{"formula": "La2YRhPd2Sn3", "sg": "No. 38", "case": "(010) face, 6.5 Å thick", "xc": "HSE06 hybrid DFT", "remark": "doubtful: it includes the strain energy of another functional's geometry", "surface energy [J/m2]": 1.14}
{"formula": "CoFe", "sg": "No. 221", "case": "(110) face, 7.9 Å thick", "xc": "DFT (PBEsol)", "surface energy [J/m2]": 2.63}